Simulation summary

* 4H-SiC, germanium substitutional on silicon neighboring interstitial fluorine, 4H polytype, charge -1, on the Si site with 4 C at 1.88 to 1.89 Å: r2SCAN (remark: such values missed their lab check) initial-state Si 2p binding-energy shift from the perfect crystal (one atom 4.6 Å from the defect's centre) -0.52 eV